Task: estimate the PBE0-D3(BJ)/SMD//B3LYP-D4 result for SiF3(CH2SiH3) + NH2OH → SiH3(CH3) + SiF3(ONH2) (in water) (un-ionized molecules at 1 M in pure water, without explicit solvation) (remark: checked against only a few measurements).
Answer: Gibbs energy of reaction at 25 °C -56.2 kJ/mol

Q: What does B2GP-PLYP-D3(BJ)//ωB97X-D3(BJ) give for the gas-phase dissociation Mn(OH)(hfac) → Mn(hfac) + OH (hfac: hexafluoroacetylacetonato) (remark: not checked against measurements)?
A: The bond dissociation energy at 0 K is 4.30 eV.

Q: What does harmonic transition-state theory on rev-vdW-DF2 give for TaI5* dissociation to TaI4* + I* over Al-precovered, Al-terminated Al3Ta(110) (17.2 adatoms/nm²) (supercell area of 1.4 nm²) (remark: this method missed its lab check on clean surfaces' barriers; may be too fast, as any rise to the separated fragments isn't counted)?
A: The log10 of the reaction probability per collision from the gas (300 °C) is 0.0.

Q: What does r2SCAN on HSE06 geometries give for a Rh atom occupying a Si lattice site (Rh_Si) in β-Si3N4 (charge -2, spin 3/2, about Cs symmetry, nucleus: Rh with 4 N at 2.00 to 2.07 Å, part of the defect and with the most spin)?
A: The net spin on the atom (in its Voronoi cell) is 2.016 electrons.